DFT results

Crystal	Space group	System	Theory	Remark	Result
added Zn atom in a-SiCN:H (H content 21 at.%)	-	charge 0, mean over cells' lowest sites	DD-PBE0 on r2SCAN geometries	not checked against measurements; the glass is a bond-switching model; the guest binds to a flaw of the glass in some cells	solution energy relative to an isolated Zn atom -1.16 eV
TaC	Fm-3m	Al on Ta's site, rich limits set by the pure elements or spontaneous vacancies, ignoring other compounds	DFT (r2SCAN)	not checked against measurements	dissolution energy of Al from bulk Al (Ta-rich) 0.69 eV; dissolution energy of Al from bulk Al (C-rich) 0.06 eV
W	Pm-3n, no. 223	vacancy-trapped fluorine, the lowest of the inequivalent W sites, F next to 3 W, including the vacancy's formation, F taken from HF with release of H2	PBEsol on rescaled r2SCAN geometries	not checked against measurements	solution energy E_sol excluding zero-point energy 5.34 eV; heat of solution with the ZPE correction calculated in r2SCAN 5.29 eV
single interstitial Ni atom in a-CaMgSi2O6	-	charge +2, Fermi level at mid-gap, mean over cells' lowest sites	DD-PBE0 on r2SCAN geometries	not checked against measurements; a learned potential made the glass	solution energy relative to an isolated Ni atom -3.63 eV
an extra Zn atom in amorphous Si4O5N2	-	charge +2, Fermi level at mid-gap, mean over cells' lowest sites	PBEsol on r2SCAN geometries	not checked against measurements; a learned potential made the glass	solution energy relative to bulk Zn 2.33 eV; solution energy relative to an isolated Zn atom 0.74 eV
bond-switch-generated a-SiO2 of normal density	-	one H2O molecule, at one cell's lowest site, centred 2.62 Å from the nearest atom of the undisturbed glass, closest contact H to O 2.00 Å	r2SCAN+rVV10	not checked against measurements; the glass is a bond-switching model	incorporation energy relative to the isolated gas species (negative if bound) -0.56 eV; ZPE term in the dissolution energy 0.09 eV
single interstitial Cu atom in a-MgSiO3	-	charge 0, mean over cells' lowest sites	HSE06 on r2SCAN geometries	not checked against measurements; a learned potential made the glass; the glass settled further in some cells	solution energy relative to an isolated Cu atom -0.55 eV
single interstitial Sb atom in a-InGaZnO4	-	charge +5, Fermi level at mid-gap, mean over cells' lowest sites	HSE06 on r2SCAN geometries	not checked against measurements; a learned potential made the glass	solution energy relative to an isolated Sb atom -5.46 eV
MoN	Pnma, no. 62	silver replacing nitrogen, rich limits set by the pure elements or spontaneous vacancies, ignoring other compounds	PBEsol on r2SCAN geometries	not checked against measurements; the perfect host can distort, which makes this less sure	dissolution energy of Ag from bulk Ag (Mo-rich) 6.31 eV; dissolution energy of Ag from bulk Ag (N-rich) 7.38 eV
single interstitial Ga atom in a-Al2O3	-	charge +1, Fermi level at mid-gap, mean over cells' lowest sites	HSE06 on r2SCAN geometries	not checked against measurements; a learned potential made the glass	solution energy relative to an isolated Ga atom -2.05 eV
CuAl2	I4/mcm, no. 140	silver replacing aluminum, rich limits set by the pure elements or spontaneous vacancies, ignoring other compounds	DFT (r2SCAN)	not checked against measurements	dissolution energy of Ag from bulk Ag (Cu-rich) 0.41 eV; dissolution energy of Ag from bulk Ag (Al-rich) 0.65 eV
TiAl	P4/mmm, no. 123	phosphorus trapped by the titanium vacancy, P next to 7 Ti and 5 Al, one Al atom moved from its own site to a site of Ti, including the vacancy's formation, P taken from PH3 with release of H2, removed Ti referred to the pure element	PBEsol on rescaled r2SCAN geometries	not checked against measurements; run without spin, though r2SCAN would give the crystal moments	solution energy E_sol excluding zero-point energy -0.72 eV; heat of solution with the ZPE correction calculated in r2SCAN -0.92 eV
a-Si:H with 10 at.% H (H12Si108 model)	-	one Ar atom, at one cell's lowest site, centred 2.48 Å from the nearest atom of the undisturbed glass, closest contact Ar to H 2.63 Å	r2SCAN on r2SCAN+rVV10 geometries	not checked against measurements; a learned potential made the glass	incorporation energy relative to the isolated gas species (negative if bound) 0.08 eV
ZrN	Fm-3m, no. 225	fluorine trapped by the nitrogen vacancy, F next to 6 Zr, including the vacancy's formation, F taken from HF with release of H2, removed N referred to the pure element	DFT (r2SCAN)	not checked against measurements	solution energy E_sol excluding zero-point energy 3.10 eV; solution energy E_sol including zero-point energy 3.03 eV
single interstitial Sb atom in a-Si3N4	-	charge +3, Fermi level at mid-gap, mean over cells' lowest sites	DD-PBE0 on r2SCAN geometries	not checked against measurements; a learned potential made the glass; the guest binds to a flaw of the glass in some cells	solution energy relative to an isolated Sb atom 2.11 eV
additional Ca atom in F-doped silica glass (SiOF) with 7% F	-	charge 0, mean over cells' lowest sites	PBEsol on r2SCAN geometries	not checked against measurements; the glass is a bond-switching model	solution energy relative to bulk Ca -0.58 eV; solution energy relative to an isolated Ca atom -2.69 eV